DFT results

| Crystal | Symmetry | Functional | σ_abs/V for a small spherical nanoparticle in water at λ = 400–700 nm [μm²/μm³] | σ_abs/V for a small spherical nanoparticle in water at λ = 700–1350 nm [μm²/μm³] |
|---|---|---|---|---|
| EuCo2Ga3 | Cmcm | r2SCAN meta-GGA | 15 | 4.9 |
| Nb4C3S | P63/mmc | r2SCAN meta-GGA | 16 | 3.5 |
| AgAu5Al | P4/mmm | r2SCAN meta-GGA | 28 | 1.7 |
| MgAg5Zn6 | Immm | r2SCAN meta-GGA | 13 | 2.7 |
| RuZn3 | I4/mmm | r2SCAN meta-GGA | 13 | 6.4 |
| LiYGa4 | P-6m2 | r2SCAN meta-GGA | 8.5 | 1.7 |
| MgPt2Zn3Si2 | P3m1 | r2SCAN meta-GGA | 12 | 5.8 |
| PtSb | P2_1/m | r2SCAN meta-GGA | 14 | 4.2 |
| NiIrTe4 | P2/m | r²SCAN+rVV10 | 18 | 4.7 |
| SrAuAl | P2_13 | r2SCAN meta-GGA | 24 | 4.8 |
| PdAg2Zn | P4/mmm | r2SCAN meta-GGA | 22 | 3.9 |
| Sc3RuAl2 | P4/mmm | r2SCAN meta-GGA | 12 | 3.7 |
| Mg7Bi | Fm-3m | r2SCAN meta-GGA | 7.6 | 2.7 |
| Y3CuAl2 | P4/mmm | r2SCAN meta-GGA | 14 | 5.0 |
| Au6ZnGe2 | C2/m | r2SCAN meta-GGA | 15 | 3.2 |
| Ni5Zn2GaB2 | P4/mbm | r2SCAN meta-GGA | 24 | 5.3 |
| Ca2RhAl3 | P6_3/mmc | r2SCAN meta-GGA | 18 | 6.1 |
| Ca3PtSn3Bi2 | P-62m | r²SCAN+rVV10 | 15 | 7.5 |
| Li3Au3In2 | R3m | r2SCAN meta-GGA | 18 | 3.1 |
| Au2Zn5 | C2/c | r2SCAN meta-GGA | 14 | 2.0 |
| CaIr2Al10 | Cmcm | r2SCAN meta-GGA | 9.3 | 3.2 |
| MgAuIn | P-62m | r2SCAN meta-GGA | 12 | 3.4 |
| rock-salt europium monoselenide | - | r²SCAN+rVV10 | 6.3 | 9.6 |
| FeNb3S6 | P6_322 | r2SCAN meta-GGA | 7.3 | 3.8 |